Calculated properties

* TaNbP2 (space group Pmmn): r²SCAN density of states within about 0.2 eV of the Fermi level 0.564 states/eV per atom
* TiNbN2 (space group #123), -2% uniaxial strain along [100]: rVV10 density of states within about 0.2 eV of the Fermi level 0.495 states/eV per atom, mean Fermi velocity 7.346 10⁵ m/s, uniaxial stress, positive in tension -6.024 GPa
* Fe7Co (space group #10): GGA-PBE density of states within about 0.2 eV of the Fermi level 0.792 states/eV per atom, spin polarisation near the Fermi level 29.20 %, largest spin moment on one atom 2.457 μB
* Ge2SiC (space group #25), at 12 GPa: GGA-PBE density of states within about 0.2 eV of the Fermi level 0.134 states/eV per atom